Calculated properties

single interstitial Ag atom in a-Si2N2O, charge state q = +1, lowest-energy site per supercell, averaged over supercells by r²SCAN (remark: this method missed its lab check; a learned potential made the glass; the guest binds to a flaw of the glass in some cells) => nearest-neighbour distance from Ag 2.29 angstrom
single interstitial Ag atom in a-Zn2SiO4, charge state q = +2, lowest-energy site per supercell, averaged over supercells by r²SCAN (remark: this method missed its lab check; a learned potential made the glass) => nearest-neighbour distance from Ag 2.12 angstrom